Simulation summary

Calculations on AuSb₂Te₄ (R3m, no. 160) with r2SCAN+rVV10 yield a net magnetic moment of 0.00 μB per atom.

With r²SCAN, we obtain for Zr₃Nb₂GaSi₃ (P6₃/mcm, no. 193) a net magnetic moment of 0.00 μB per atom.

Calculations on LaGeI (R3̄m, no. 166) with vdW-DF-cx yield a net magnetic moment of 0.00 μB per atom.

With r2SCAN+rVV10, we obtain for ThZr3Sb (Cmcm) a net magnetic moment of 0.00 μB per atom.

Calculations on K₂CdP₂O₇ (C2, no. 5) with r²SCAN yield a net magnetic moment of 0.00 μB per atom.

Calculations on Tb₂Al₃C₃H₂ (R3m, no. 160) with r²SCAN (remark: 4f moments left out) yield a net magnetic moment of 0.04 μB per atom.

Calculations on descloizite (PbZnVO₄(OH)) with r²SCAN yield a net magnetic moment of 0.00 μB per atom.

With r2SCAN+rVV10, we obtain for Cs₂TeI₄ (P4/mmm, no. 123) a net magnetic moment of 0.00 μB per atom.

With r²SCAN, we obtain for ThSF2 (P21/m) a net magnetic moment of 0.00 μB per atom.

With r²SCAN, we obtain for Zr₂Sn (I4/mmm, no. 139) a net magnetic moment of 0.00 μB per atom.

Calculations on BaPd₄Cd (Cmmm, no. 65) with r²SCAN yield a net magnetic moment of 0.00 μB per atom.

Calculations on LiMgTa₄O₁₂ (I4₁md, no. 109) with r²SCAN yield a net magnetic moment of 0.00 μB per atom.

Calculations on Ba2YAsO6 (Fm-3m) with r²SCAN yield a net magnetic moment of 0.00 μB per atom.

With r²SCAN, we obtain for HgIn2Se4 (I-42m) a net magnetic moment of 0.00 μB per atom.

Calculations on CsCuThTe₃ (Cmcm, no. 63) with r²SCAN yield a net magnetic moment of 0.00 μB per atom.

Calculations on CaBeSi (I41md) with r²SCAN yield a net magnetic moment of 0.00 μB per atom.

With r2SCANh, we obtain for SrSnAs₂ (I4/mcm, no. 140) a net magnetic moment of 0.00 μB per atom.

Calculations on LaOBr (Cmcm, no. 63) with r2SCAN+D4 yield a net magnetic moment of 0.00 μB per atom.

Calculations on Te₂I (P4/nmm, no. 129) with r2SCAN+rVV10 yield a net magnetic moment of 0.00 μB per atom.

With r2SCAN+rVV10, we obtain for V₂CP MAX phase a net magnetic moment of 0.00 μB per atom.

Calculations on NbIr₂ (Immm, no. 71) with r²SCAN yield a net magnetic moment of 0.00 μB per atom.

With r2SCAN+rVV10, we obtain for CsNa₂YCl₆ (Pc, no. 7) a net magnetic moment of 0.00 μB per atom.

Calculations on ReAlSi (P4/nmm, no. 129) with LDA yield a net magnetic moment of 0.00 μB per atom.

Calculations on LaYPd₂ (Amm2, no. 38) with GGA-PBEsol yield a net magnetic moment of 0.00 μB per atom.

Calculations on Dy₃ScV₄O₁₆ (P4̄m2, no. 115) with GGA-PBEsol (remark: 4f moments left out) yield a net magnetic moment of 0.00 μB per atom.

With r²SCAN, we obtain for stishovite (SiO₂) (P4₂/mnm, no. 136) a net magnetic moment of 0.00 μB per atom.

Calculations on LaB₂C₂ (P4/mbm, no. 127) with r²SCAN yield a net magnetic moment of 0.00 μB per atom.

Calculations on ReFeP (Pnma) with r²SCAN yield a net magnetic moment of 0.00 μB per atom.

With r²SCAN, we obtain for NaMgPtSn (F4̄3m, no. 216) a net magnetic moment of 0.00 μB per atom.

With r²SCAN, we obtain for La2Be2SiO7 (P21) a net magnetic moment of 0.00 μB per atom.

Calculations on RhTeBr (R-3m) with vdW-DF-cx yield a net magnetic moment of 0.00 μB per atom.

With r²SCAN, we obtain for RbSmO2 (R-3m) (remark: 4f moments left out) a net magnetic moment of 0.00 μB per atom.